First-principles data

L21 Co₂FeAl, Ag incorporated on the Fe sublattice, 1 in 8 by PBEsol => substitution energy 1.9 eV
CdZn2Se3 (P3m1), Sb substituting for Cd, 1 in 4 by PBEsol (remark: doubtful: the moment doesn't fit the electron count, so bands are partly filled on this k-mesh) => M_tot per cell 0.888 Bohr magnetons, highest spin moment of any atom 0.179 Bohr magnetons
CdHgSeTe (R3m), (112̄0) surface, 8.9 Å film by PBEsol => E_vac − E_VBM 5.3 eV
Sc₄AgZnGa₂ (R3̄m), neutral Sc-site vacancy (8-fold site), 32-atom cell by r²SCAN => average outward displacement of the defect's nearest neighbors -0.123 Å, largest host-atom relaxation distance 0.414 Å
Sn2PtS6 (C2/m) by GLLB-SC => direction-averaged hole mass m_h (harmonic mean) 0.777 m0
SrSbAsO6 (P312) by DD-r2SCANH => calculated largest spacing between adjacent energy levels near the Fermi level 6.847 eV, calculated highest occupied to lowest unoccupied eigenvalue gap 6.847 eV
In2Ga3N3As2 (Cm), (010) surface, 3.6 Å film by r2SCAN+D3(BJ)-ATM => E_vac − E_VBM 5.5 eV
Mg6Rh2Pd (P-3m1), Sn substituting for Mg (next to 3 Mg, 1 Pd and 3 Rh), 1 in 24 by r²SCAN => substitution energy -0.2 eV
Sn4SSe7 (Cm) by r2SCAN+D3(BJ) => average layer-to-layer distance 6.205 Å
Zr₃MoSi₂ (Pmc2₁), Cr incorporated on the Mo sublattice, 1 in 4 by PBEsol => near-Fermi-level density of states (DOS, window half-width ≈ 0.4 eV) 0.735 states/eV per atom, electron spin polarization in an energy window around E_F -2.64 %, M_tot per cell 0.566 Bohr magnetons, highest spin moment of any atom 1.281 Bohr magnetons
SrCu₇O₁₂ (Im3̄), neutral O-site vacancy, 40-atom cell by r²SCAN => average outward displacement of the defect's nearest neighbors 0.064 Å, largest host-atom relaxation distance 0.143 Å
YNi4Cd (F-43m) by r²SCAN => calculated bandgap 0.0 eV